DFT results

r2SCAN with semicore states predicts that an O atom (bonded to 1 In and 2 Ga at 1.86 to 2.12 Å) in amorphous InGaZnO4 generated with a cooling rate of 270 K/ps (defect-free, melt-quenched sample 6) (remark: such values missed their lab check; a learned potential made the glass) has a ¹⁷O C_Q of 5.54 MHz.